Simulation summary

W4O4(PO4)5 (space group Cc, No. 9) by r²SCAN+U -> electron effective mass 30.00 m_e
Ca4BiNTe (space group Cmcm) by r²SCAN+rVV10 -> electron effective mass 0.33 m_e
Ba3PtSe2 (space group Immm, No. 71) by r²SCAN+rVV10 -> electron effective mass 0.76 m_e
KH7C3O3 (space group C2/m, No. 12) by r²SCAN+rVV10 -> electron effective mass 0.96 m_e
La3BiO4Cl4 (space group Amm2, No. 38) by r2SCAN meta-GGA -> electron effective mass 1.80 m_e
Cd(H2PO4)2·2H2O (space group P21/c, No. 14) by r²SCAN+rVV10 -> electron effective mass 0.53 m_e
CuHPO4 (space group R-3, No. 148) by r2SCAN meta-GGA -> electron effective mass 13.00 m_e
PtTe2F (space group C2/m) by r²SCAN+rVV10 -> electron effective mass 0.30 m_e
CaAl12Si4O27 (space group P-3) by r2SCAN meta-GGA -> electron effective mass 0.47 m_e
Na2MgZnSb2 (space group Ibam, No. 72) by r²SCAN+rVV10 -> electron effective mass 0.40 m_e
PN2H (space group P212121, No. 19) by r2SCAN meta-GGA -> electron effective mass 1.00 m_e
C10H12N4O5 (space group P-1, No. 2) by r²SCAN+rVV10 -> electron effective mass 6.90 m_e
Pu2H2I3Br (space group P3m1) by r²SCAN+rVV10 -> electron effective mass 18.00 m_e
C10H8Cl2N2OSV (space group P-1, No. 2) by r²SCAN+rVV10 -> electron effective mass 9.30 m_e
Sr2LaPaO6 (space group P21/c) by r2SCAN meta-GGA -> electron effective mass 28.00 m_e
NaCaHCl2 (space group P4/nmm) by r2SCAN meta-GGA -> electron effective mass 0.94 m_e
C12H12CdN4O5S (space group P-1, No. 2) by r²SCAN+rVV10 -> electron effective mass 8.80 m_e
Fr2Na3Br5 (space group C2/m, No. 12) by r²SCAN+rVV10 -> electron effective mass 0.34 m_e
Zn3AsBr3 (space group Pm, No. 6) by r²SCAN+rVV10 -> electron effective mass 0.23 m_e
CaZrCl6 (space group C2/m, No. 12) by r²SCAN+rVV10 -> electron effective mass 1.90 m_e
Fr4KF5 (space group I4/m) by r2SCAN meta-GGA -> electron effective mass 0.37 m_e
Ru2ZrGe (space group Fm-3m, No. 225) by r2SCAN meta-GGA -> electron effective mass 0.74 m_e
RbAgBiCl6 (space group C2, No. 5) by r²SCAN+rVV10 -> electron effective mass 20.00 m_e
Ti2O3 (space group C2/m) by r²SCAN+U -> electron effective mass 1.70 m_e
RbKIn2Cl8 (space group I-4, No. 82) by r²SCAN+rVV10 -> electron effective mass 0.63 m_e
rock-salt PbSe (space group Fm-3m, No. 225) by r²SCAN+rVV10 -> electron effective mass 0.17 m_e [measured: electron mass 0.07 m_e (300 K)]
α-RbN3 (space group I4/mcm, No. 140) by r2SCAN meta-GGA -> electron effective mass 1.20 m_e
weberite Na2MgInF7 by r2SCAN meta-GGA -> electron effective mass 0.63 m_e
AgCd2GaSe2S2 (space group Cm, No. 8) by r²SCAN+rVV10 -> electron effective mass 0.16 m_e
Na2BaPuCl8 (space group P2/m, No. 10) by r²SCAN+rVV10 -> electron effective mass 9.40 m_e
NaLi2ICl6 (space group P1, No. 1) by r²SCAN+rVV10 -> electron effective mass 2.40 m_e
Yb(BH4)2 (space group Fddd, No. 70) by r2SCAN meta-GGA -> electron effective mass 0.51 m_e